First-principles data

monoclinic hafnium oxide, W–C defect pair (W_{Hf}–C_{O}), q = -1, S = 1/2, 4-fold coordinated O site with a mean Hf–O distance of 2.20 Å, approximate C1 symmetry | PBEsol on HSE06 geometries | total spin population on the C atoms: -0.03 electrons | total spin population on the Hf atoms: 0.07 electrons | total spin population on the O atoms: 0.24 electrons | total spin population on the W atoms: 0.72 electrons